Computed values

ErMg2 (P63/mmc), (0001) surface plane, terminated by half a plane of Mg, with Er beneath
functional: r²SCAN
γ_surf: 1.1 J/m^2

rock-salt HgSe (Fm-3m), (100) surface, ending in HgSe over HgSe
functional: r²SCAN
γ_surf: 0.3 J/m^2

K3SbSe3 (P213), (110) surface plane, Se-terminated, with K beneath
functional: r2SCAN+rVV10
γ_surf: 0.3 J/m^2

FeSi-type osmium monosilicide, (100) surface plane, Os-terminated, with Si beneath
functional: r²SCAN
γ_surf: 2.4 J/m^2

C8H16FeN4Na2O4S2 (P21/c), (001) surface plane, terminated by 2 H (out of CH2), with C (out of CH2), H, H, HN, H, H, CO, C, S, HO, N, C, Na2Fe, C, N, HO, S, C, CO, H, H, HN, H, H, CH2, CH2 and H beneath
functional: r2SCAN+rVV10
γ_surf: 0.2 J/m^2

Na3CoO3 (P-1), (100) surface, ending in Na over Co
functional: r2SCAN+U
γ_surf: 0.7 J/m^2

vanadium hemicarbide (Pnma), (101) surface plane, V-terminated, with V and V beneath
functional: r²SCAN
γ_surf: 3.2 J/m^2

CsCN3O6 (P21/c), (001) surface plane, terminated by O (out of NO), with N (out of NO), O, NO, O, CsC, O, N, 2 O, N, O, CsC, O, NO, O, NO, NO and O beneath
functional: r²SCAN
γ_surf: 0.1 J/m^2

Cs4Re6(CN)4S9 (P-1), (11-1) surface plane, terminated by 2 N (out of CsN2S2), with Cs (out of Cs2S2), 2 C, CsS2 (out of Cs2S2), 2 S, 2 Re, CsS2 (out of CsN2S2) and CsN2S2 beneath
functional: r2SCAN+rVV10
γ_surf: 0.3 J/m^2

CaAgF3 (Pnma), (001) surface plane, terminated by 2 F, with F beneath
functional: r²SCAN
γ_surf: 0.6 J/m^2

Bi(TeO3)I (P21/c), (210) surface plane, Bi-terminated, with BiTeO2 beneath
functional: r2SCAN+rVV10
γ_surf: 0.4 J/m^2

molybdenum dinitride (P-6m2), (0001) surface plane, N-terminated, with Mo beneath
functional: r²SCAN
γ_surf: 2.0 J/m^2

Nd2Mn3Sb4S12 (P-1), (-131) surface plane, S-terminated, with NdSb beneath
functional: r²SCAN
γ_surf: 0.3 J/m^2

YHfAu4 (P4/mmm), (100) surface plane, terminated by half a plane of YAu2, with HfAu2 beneath
functional: r²SCAN
γ_surf: 1.6 J/m^2

Cu3Al (Pmmn), (010) surface plane, terminated by half a plane of Cu, with CuAl beneath
functional: r²SCAN
γ_surf: 1.7 J/m^2

Cd2TeSe (R3m), (11-20) surface plane, Cd2TeSe-terminated, with Cd2TeSe beneath
functional: r2SCAN+rVV10
γ_surf: 0.4 J/m^2

ScAsS3 (Pnma), (103) surface, ending in S over As, S, 2 S, S, ScS and ScAs
functional: r2SCAN+rVV10
γ_surf: 0.3 J/m^2

Sr5Zr3F22 (P21212), (010) surface plane, terminated by F (out of 4 F), with SrZrF, 3 F (out of 4 F), 5 F, F, Sr3Zr, F, 5 F, 4 F, SrZrF, SrZrF, 4 F and 5 F beneath
functional: r²SCAN
γ_surf: 0.6 J/m^2

Ca2NiSn2 (C2/m), (001) surface plane, Ca-terminated, with Sn beneath
functional: r²SCAN
γ_surf: 0.8 J/m^2

TiGeTe6 (C2/m), (20-1) surface plane, Te-terminated, with Te and Te beneath
functional: r2SCAN+rVV10
γ_surf: 0.2 J/m^2

TiV2C2 (Immm), (001) surface plane, terminated by half a plane of Ti, with C beneath
functional: r²SCAN
γ_surf: 3.0 J/m^2

Rb2TeSe2 (Cmc21), (010) surface plane, Rb-terminated, with Rb and 2 Se beneath
functional: r2SCAN+rVV10
γ_surf: 0.3 J/m^2

CuP15 (P-1), (-111) surface plane, P-terminated, with P, CuP, P, P and 6 P beneath
functional: r2SCAN+rVV10
γ_surf: 0.2 J/m^2

iron monoaluminide (P4/mmm), (110) surface plane, FeAl-terminated, with FeAl beneath
functional: r²SCAN
γ_surf: 1.8 J/m^2